{"formula": "PbTiO2Se", "sg": "P4/mmm", "xc": "PBE", "formation energy [eV/atom]": -1.60}
{"formula": "W4Se5Te3", "sg": "P3m1", "case": "-1.5% [1-100] uniaxial strain, lateral dimensions fixed", "xc": "PBE+D3(BJ)", "mean distance to the nearest neighbour [Å]": 2.588, "shortest distance from Te to its first shell of neighbours [Å]": 2.691, "longest distance from Te to its first shell of neighbours [Å]": 2.707}
{"formula": "Mn2CO4", "sg": "Fddd", "xc": "r²SCAN", "largest spin moment on one atom [μB]": 4.510}
{"formula": "TlPbCl2Br", "sg": "Pmma", "xc": "PBEsol", "electron effective mass [m_e]": 0.45}
{"formula": "TaB2 (tantalum diboride)", "sg": "P63/mmc", "case": "keeping the WB2 lattice", "xc": "LDA", "density of states within about 0.4 eV of the Fermi level [states/eV per atom]": 0.108}
{"formula": "HfTaWC", "sg": "P-6m2", "xc": "PBE", "density of states within about 0.2 eV of the Fermi level [states/eV per atom]": 0.868}
{"formula": "CoNiSi2Bi2", "sg": "R3m", "xc": "PBEsol", "density of states within about 0.2 eV of the Fermi level [states/eV per atom]": 0.524}
{"formula": "MgHgZn2Te4", "sg": "P-4m2", "case": "-1.5% [100] uniaxial strain", "xc": "PBE", "remark": "without LO-TO splitting", "highest zone-center phonon [cm-1]": 273}
{"formula": "Ge2CO2", "sg": "I-4m2", "case": "biaxial ε∥ = -2.4%, (001) plane", "xc": "PBE+D3(BJ)", "lattice constant a [Å]": 3.056, "lattice constant c [Å]": 12.84, "density [g/cm³]": 5.242, "mean distance to the nearest neighbour [Å]": 1.832, "shortest distance from O to its first shell of neighbours [Å]": 1.809, "longest distance from O to its first shell of neighbours [Å]": 1.809}
{"formula": "HfTiSi2", "sg": "Pmc21", "case": "-1% [010] uniaxial strain", "xc": "revTPSS", "calculated band gap [eV]": 0.00}
{"formula": "FeSb2", "sg": "Pa-3", "xc": "PET-OMat-S (machine-learned potential)", "formation energy [eV/atom]": 0.16, "measured": "FeSb2 (Pnnm): formation enthalpy = -15.1 kJ/mol (298 K)"}
{"formula": "H3OCl", "case": "nanosheet", "xc": "PBE", "electron affinity [eV]": 2.06}
{"formula": "Ag2PbGeTe4", "sg": "Ama2", "case": "(001) in-plane biaxial strain of -2.4%, no out-of-plane cell relaxation", "xc": "AM05", "remark": "doubtful: the gap is so narrow that the bands may be inverted", "hole mass (harmonic mean over directions) [m_e]": 0.210}
{"formula": "CaSnCdO3", "sg": "P4mm", "xc": "r²SCAN", "remark": "doubtful: it includes the strain energy of another functional's geometry", "formation energy [eV/atom]": -1.70}
{"formula": "CoNi7Si3Ge", "sg": "Pm", "xc": "PET-OMat-S (machine-learned potential)", "volume [Å³/atom]": 11.2}
{"formula": "CuPt-ordered Ga2PAs", "sg": "R3m", "xc": "PBEsol", "calculated smallest direct gap [eV]": 0.956, "measured": "GaP0.5As0.5 (alloy, F-43m): smallest direct gap = 2.04 eV (polycrystal, 1e+17 carriers per cm³, 300 K, electroreflectance)"}